formula  case  functional  remark  net s spin on the atom (in its PAW sphere) [electrons]  net p spin on the atom (in its PAW sphere) [electrons]  net d spin on the atom (in its PAW sphere) [electrons]
a-InGaZnO4  In atom (neighbours O at 2.10, 2.11, 2.24 and 2.42 Å; nearest metal Zn at 2.99 Å; 2.18 Å from the defect) with the most spin in its sphere at an O vacancy (charge +1; the missing O was bonded to 2 In, 1 Ga and 1 Zn; nearest metals Zn at 2.2 Å, In at 2.2 Å, In at 2.4 Å, Ga at 2.8 Å and Zn at 3.2 Å)  HSE06 on r2SCAN geometries  a learned potential made the glass; it may ionize in a larger cell; this form is never the stable one in HSE06  0.123  0.054  0.009